{"compound": "the reaction WF6* → WF5* + F* on Si-terminated tetragonal WSi2(112) precovered with 7.2 H per nm²", "system": "1.24 nm² cell", "method": "harmonic transition-state theory on RPBE//rev-vdW-DF2", "remark": "the layer rearranges into a higher form than its reference, and a lower one may exist; any barrier to entering the layer is left out; only an estimate, as no saddle converged; may be too fast, as any rise to the separated fragments isn't counted", "log10(sr) at 300 °C, with sr the reactive sticking coefficient without blocking by the layer": -9.7}
{"compound": "amorphous SiO2 with one OH group to six Si (modelled as Si36O75H6)", "system": "reaction Si-OH + H2S → Si-SH + H2O of one molecule with one Si-OH bond, at one 1.61 Å bond picked as typical, with the attacked Si bonded to 4 O, and the leaving O to 1 H and 1 Si at an angle of 117° to the bond", "method": "r2SCAN+rVV10", "remark": "this method missed its lab check on reaction energies; the glass is a bond-switching model", "reaction free energy (25 °C, 1 bar of each gas, by-product in the gas phase) [eV]": 0.83, "reaction free energy (400 °C, 1 bar of each gas, by-product in the gas phase) [eV]": 0.83, "reaction free energy (900 °C, 1 bar of each gas, by-product in the gas phase) [eV]": 0.81}
{"compound": "ordered Hf0.5Zr0.5O2", "space_group": "Pc", "system": "Si–C complex (Si_Hf–C_O), ferroelectric orthorhombic phase with alternating (001) planes of Hf and Zr, q = +2, at the O site neighboring 2 Hf at 2.12–2.24 Å and 2 Zr at 2.15–2.26 Å", "method": "DFT (r2SCAN)", "Bader charge on a single Zr atom at 3.6 Å from the defect centre [e]": 2.69, "Bader charge on a single Hf atom at 3.7 Å from the defect centre [e]": 2.66, "Bader charge on a single Zr atom at 5.5 Å from the defect centre [e]": 2.69}
{"compound": "the aqueous equilibrium [NbO(OH)3(H2O)2] + C2H4O2 ⇌ [NbO(C2H3O2)(OH)2(H2O)2] + H2O", "system": "ligand, in any protonation state: acetate", "method": "ωB97M-V/C-PCM//B3LYP-D4 with no outer waters", "remark": "not checked against measurements, and ωB97M-V/SMD's mean absolute error on binding constants is 9.3 log units", "base-10 logarithm of the equilibrium constant at 25 °C": 1.6}